Mg3ZnTe4 [P-43m]; r²SCAN; average volume per atom: 32.5 Å^3/atom